Calculated properties

DFT-LDA predicts that the (0001) surface plane of Co₃Ni (space group P6₃/mmc) (7.9 Å slab) has a density of states within about 0.2 eV of the Fermi level of 0.973 states/eV per atom, a spin polarisation near the Fermi level of -62.98 % and a largest spin moment on one atom of 1.643 μB.
HSE06 hybrid DFT predicts that the (0001) surface plane of Ca₂Mg₄Zn (space group R3̄m) (22.2 Å slab) has a density of states within about 0.2 eV of the Fermi level of 0.478 states/eV per atom.
SG4 gives Au₃In₂Bi₂ (space group C2/m) a density of states within about 0.2 eV of the Fermi level of 0.411 states/eV per atom.
r2SCAN meta-GGA gives the (001) surface of YIr4Ga6 (space group I-42m) (4.6 Å film) a density of states within about 0.2 eV of the Fermi level of 0.631 states/eV per atom.
HSEsol gives Ti₅Au₂Al (space group I4/mmm) a density of states within about 0.2 eV of the Fermi level of 0.558 states/eV per atom.
DFT (PBEsol) predicts that the (001) surface plane of PtCu₅ (space group P2/m) (12.5 Å slab) has a density of states within about 0.2 eV of the Fermi level of 0.392 states/eV per atom.
BLYP gives the (110) surface plane of Sc₂PdZn₆ (space group C2/m) (9.5 Å slab) a density of states within about 0.2 eV of the Fermi level of 0.635 states/eV per atom.
r2SCAN meta-GGA gives the (110) surface plane of HfTi₃C₂N₂ (space group P4mm) (8.7 Å slab) a density of states within about 0.2 eV of the Fermi level of 0.218 states/eV per atom.
HSE06 hybrid DFT gives Mg₂Sc₂Cu (space group I4/mmm) a density of states within about 0.2 eV of the Fermi level of 0.402 states/eV per atom.
HSEsol gives Hf₃Ru₂Ir (space group P4/mmm) a density of states within about 0.2 eV of the Fermi level of 0.359 states/eV per atom.
r2SCAN+SOC gives the (100) surface plane of W₂RuPt (space group I4/mmm) (7.8 Å slab) (remark: doubtful) a density of states within about 0.2 eV of the Fermi level of 0.867 states/eV per atom.
HSE06 hybrid DFT gives the (101̄0) surface plane of Sc₃Pt₂ (space group P3̄m1) (15.7 Å slab) a density of states within about 0.2 eV of the Fermi level of 0.563 states/eV per atom.
r2SCAN meta-GGA predicts that the (110) surface of Li2NiIn (space group F-43m) (6.5 Å film) has a density of states within about 0.2 eV of the Fermi level of 0.540 states/eV per atom.
HSE06 hybrid DFT predicts that a (110) film of Ti4IrCu (about 8 Å thick, with Li for the outermost Cu) has a density of states within about 0.2 eV of the Fermi level of 0.556 states/eV per atom, a spin polarisation near the Fermi level of 3.12 % and a largest spin moment on one atom of 1.189 μB.
DFT (PBEsol) predicts that the (010) surface of Hf2Se3 (space group C2/c) (16.7 Å film) has a density of states within about 0.2 eV of the Fermi level of 0.490 states/eV per atom.
HSE06 hybrid DFT gives the (110) surface of Zr3Ti2Ag (space group P4/mmm) (6.5 Å film) (remark: doubtful) a density of states within about 0.2 eV of the Fermi level of 0.969 states/eV per atom.
BLYP gives CaMnFeSi₂ (space group I4̄m2) a density of states within about 0.2 eV of the Fermi level of 0.543 states/eV per atom, a spin polarisation near the Fermi level of -20.08 % and a largest spin moment on one atom of 2.158 μB.
SG4 predicts that SrCaCu₂As₂ (space group P3̄m1) has a density of states within about 0.2 eV of the Fermi level of 0.101 states/eV per atom.
AM05 gives the (001) surface of NiV2S4 (space group C2/m) (5.2 Å film) a density of states within about 0.2 eV of the Fermi level of 0.816 states/eV per atom.
r2SCAN meta-GGA gives the (110) surface plane of CsCl-type ThSb (16.2 Å slab) a density of states within about 0.2 eV of the Fermi level of 0.956 states/eV per atom.
r2SCAN meta-GGA gives a (11-20) film of Ba₂AgSi (~9 Å thick, indexed on the ordered crystal's axes, outermost Ag replaced by Zn) a density of states within about 0.2 eV of the Fermi level of 0.829 states/eV per atom.
DFT (PBEsol) predicts that the (111) surface plane of Hf₆Zr₂N (space group Fm3̄m) (5.1 Å slab) has a density of states within about 0.2 eV of the Fermi level of 1.381 states/eV per atom.
PBEsol+SOC gives the (010) surface plane of TaMn₂Co₃ (space group Cmmm) (6.2 Å slab) a density of states within about 0.2 eV of the Fermi level of 0.893 states/eV per atom, a largest spin moment on one atom of 3.422 μB and a largest orbital moment on one atom, in size of 0.052 μB.
rVV10 gives a sheet of ordered Ge₀.₄Si₀.₆C (space group Imm2) (1-layer slab) a density of states within about 0.2 eV of the Fermi level of 0.136 states/eV per atom.
r2SCAN+D3(BJ)-ATM gives the (101) surface plane of tetragonal U₃Si (9.7 Å slab) a density of states within about 0.2 eV of the Fermi level of 2.230 states/eV per atom.
HSE06 hybrid DFT predicts that the (11-20) surface of YScCu2Ga2 (space group P-3m1) (6.4 Å film) has a density of states within about 0.2 eV of the Fermi level of 0.587 states/eV per atom.
DFT (PBEsol) gives the (0001) surface of NbCo2Ni (space group R-3m) (18.5 Å film) a density of states within about 0.2 eV of the Fermi level of 0.872 states/eV per atom, a spin polarisation near the Fermi level of -39.32 % and a largest spin moment on one atom of 0.860 μB.
r2SCAN+rVV10 predicts that TiPdNiGa (space group F4̄3m) has a density of states within about 0.2 eV of the Fermi level of 0.789 states/eV per atom and a mean Fermi velocity of 3.023 10⁵ m/s.
DFT (PBEsol) gives Pd₂AgSb (space group Fm3̄m) a density of states within about 0.2 eV of the Fermi level of 0.425 states/eV per atom and a mean Fermi velocity of 7.125 10⁵ m/s.
DFT (PBEsol) predicts that a (100) film of W₅Mo₄ (around 9 Å in thickness) has a density of states within about 0.2 eV of the Fermi level of 1.051 states/eV per atom.
r2SCAN+rVV10 predicts that the (110) surface of Ti5CN4 (space group I4/mmm) (8.4 Å film) has a density of states within about 0.2 eV of the Fermi level of 0.388 states/eV per atom.
r2SCAN meta-GGA predicts that the (010) surface of FeCr2Se4 (space group C2/m) (7.2 Å film) has a density of states within about 0.2 eV of the Fermi level of 0.258 states/eV per atom, a spin polarisation near the Fermi level of 68.39 % and a largest spin moment on one atom of 3.401 μB.